* zirconium titanium hafnium oxide (Zr2TiHfO8) (C222): PBEsol (remark: without LO-TO splitting) highest phonon wavenumber at q = 0 (without LO–TO splitting) 809 cm⁻¹